{"formula": "Ca3Hf2TiIr3Ga3", "sg": "Imm2, orthorhombic", "xc": "DFT-HSE06", "energy of formation [eV per atom]": -0.51}
{"formula": "InSn2Te4", "sg": "I-42d, tetragonal", "case": "(1 1 0) surface plane, 7.4 Å thick film", "xc": "DFT-HSE06", "calculated band gap [eV]": 0.00}
{"formula": "Ta3TiC2Sn2", "sg": "P3m1", "xc": "DFT-PBEsol", "density of states within about 0.4 eV of the Fermi level [states/eV per atom]": 0.487}
{"formula": "Ga4AlSb5", "sg": "I-4m2, tetragonal", "case": "Te replacing Sb (site 1 of 3), 1 out of 15", "xc": "DFT-r2SCAN", "lattice constant a [Å]": 4.365, "lattice constant c [Å]": 30.77, "mean distance from the doped site to its 4 nearest neighbours [Å]": 2.760, "change in volume per atom [%]": 1.164}
{"formula": "BaSrTe2", "sg": "R3m", "xc": "PBEsol+D3(BJ)", "mean electron mass [electron masses]": 0.45}
{"formula": "Y2Cu3Ga2", "sg": "C2/m", "xc": "WC", "density of states within about 0.4 eV of the Fermi level [states/eV per atom]": 0.546}
{"formula": "CuHg2AlSe4", "sg": "I-4", "xc": "B3PW91", "volume [Å³ per atom]": 25.6}
{"formula": "VNbO4", "sg": "C2/m, monoclinic", "case": "(1 1 0) surface plane, 11.0 Å thick film", "xc": "N12", "largest spin moment on one atom [μB]": 1.754}
{"formula": "SrCuCo2F8", "sg": "Cmmm", "xc": "DFT-r2SCAN", "volume [Å³ per atom]": 13.4}
{"formula": "HFeO2", "sg": "P1, triclinic", "case": "Zn replacing Fe (site 2 of 2), 1 out of 16", "xc": "r²SCAN+rVV10", "lattice constant a [Å]": 3.078, "lattice constant b [Å]": 3.810, "lattice constant c [Å]": 6.393, "mean distance from the doped site to its 6 nearest neighbours [Å]": 2.109, "change in volume per atom [%]": -0.175}
{"formula": "Sr6Y3CdAg5", "sg": "Cmmm, orthorhombic", "case": "closely spaced dopants", "xc": "r²SCAN+D3(BJ)-ATM", "remark": "doubtful: it includes the strain energy of another functional's geometry", "interaction energy of the pair (negative for attraction) [eV]": -0.024}
{"formula": "AgIn3P2Se2", "sg": "P-4m2, tetragonal", "case": "Si replacing P, 1 out of 8", "xc": "DFT (LDA)", "substitution energy [eV]": 1.32}
{"formula": "CaIn2As2O7", "sg": "R32, rhombohedral", "case": "Bi replacing As, 1 out of 6", "xc": "MS1", "remark": "doubtful: it includes the strain energy of another functional's geometry", "substitution energy [eV]": 0.62}
{"formula": "NiSiO3", "sg": "C2/c", "xc": "DFT-PBEsol", "remark": "without LO-TO splitting", "top optical phonon [cm⁻¹]": 1014}
{"formula": "FeN2", "sg": "Pnnm", "case": "(010) surface, 11.4 Å film", "xc": "DFT-r2SCAN", "work function [eV]": 3.76}
{"formula": "ZrCoNiZn", "sg": "F-43m, cubic", "case": "(1 1 0) surface plane, 8.5 Å thick film", "xc": "DFT-HSE06", "density of states within about 0.2 eV of the Fermi level [states/eV per atom]": 0.487}